Computed values

r²SCAN+rVV10 gives HfRuCl6 [P-31m] (remark: doubtful) an electron effective mass of 1.89 m_e. SCAN predicts that AlSiO3 [P-31m] (+1% uniaxial strain parallel to [1-100]) (remark: doubtful) has an electron effective mass of 2.52 m_e. GLLB-SC gives MgScAlTe4 [I-4] (+1% uniaxial strain along [110]) an electron effective mass of 0.56 m_e. DFT-HSE06 gives carbon dioxide [P6_222] an electron effective mass of 1.13 m_e. Measurements on CuAlS2 (I-42d) find an electron mass of 0.12 m_e (single crystal, exciton reflectivity analysis). DFT-PBEsol predicts that copper aluminum disulfide [P4_2/m] has an electron effective mass of 0.57 m_e. TM predicts that CsBiS2 [R3m] (keeping the RbBiS2 lattice) has an electron effective mass of 0.24 m_e. PBEsol+D3(BJ) gives Ag2CdGeS3Se [Cm] an electron effective mass of 0.07 m_e. SG4 predicts that C18H8N4O2 [C2/m] (pressure: 1 GPa) (remark: doubtful) has an electron effective mass of 1.49 m_e. DFT-r2SCAN gives Ta3NbO10 [Cm] (remark: doubtful) an electron effective mass of 0.47 m_e. DFT-r2SCAN predicts that Ba2SiTeSe3 [P2_1/m] has an electron effective mass of 0.61 m_e. SCAN+rVV10 gives Ca4SbSe2Cl [I4/mmm] (remark: doubtful) an electron effective mass of 0.41 m_e. DFT-PBEsol gives GaAlBAs2P [P1] (P1 order with 56% unlike pairs) (remark: doubtful: it relaxed to a cell whose proportions differ from the given one's by over 8%) an electron effective mass of 0.45 m_e. DFT-HSE06 gives calcium selenide [Pm-3m] an electron effective mass of 0.42 m_e. DFT-PBEsol predicts that PbLaBiZrO6 [R3] has an electron effective mass of 0.93 m_e. TASK gives B1 aluminum nitride (-1.5% uniaxial strain parallel to [001]) an electron effective mass of 0.33 m_e. rVV10 predicts that C2HgN2Se2 [P21/c] (-1% uniaxial strain along [010]) has an electron effective mass of 0.97 m_e.